| formula | symmetry | system | functional | remark | result |
|---|---|---|---|---|---|
| ordered In0.8Ga0.2As0.6Sb0.4 | Cm, #8 | neutral Va_{Sb} (next to 1 Ga and 3 In), 30-atom cell | DFT-PBEsol | doubtful: the moment doesn't fit the electron count, so bands are partly filled on this k-mesh | net spin magnetic moment per cell 0.507 μ_B; largest single-site spin moment (m_max) 0.047 μ_B |
| Na2LiRhH6 | Fm-3m, #225 | - | DFT-PBEsol | - | unit cell dimension a 7.185 Å |
| V2Nb3Ta2C7 | R3m | - | DFT-PBEsol | - | average DOS within approximately ±0.4 eV of the Fermi level 0.411 states/eV per atom; Hill-averaged shear modulus GH 213.9 GPa; aggregate Young's modulus Y (VRH) 525.9 GPa; elastic tensor component C11 599.0 GPa; elastic tensor component C12 163.4 GPa; elastic tensor component C13 211.4 GPa |
| rock salt YN | Fm-3m, #225 | C_{N}, 1 in 16 | DFT-PBEsol | doubtful: the moment doesn't fit the electron count, so bands are partly filled on this k-mesh | calculated HOMO-LUMO energy gap ΔEHL 0.000 eV |
| ScInLa2Se6 | Pm, #6 | - | DFT-r2SCAN | - | V/N 28.2 Å³/atom |
| Sc2Rh5CuB2 | P4/mbm, #127 | Ni_{Cu}, 1 in 4 | MS1 | - | average DOS within approximately ±0.4 eV of the Fermi level 0.499 states/eV per atom |
| Sc3Pt2Sn3 | P-62m, #189 | (10-10) facet, 6.4 Å film | HISS | - | workfunction 3.96 eV |
| Fe2RuB3 | R32 | - | DFT-HSE06 | - | polycrystalline longitudinal elastic wave velocity vl 8.708 km s⁻¹; speed of sound (shear waves, polycrystal) 5.069 km s⁻¹; Debye temperature derived from elastic moduli 818.1 K |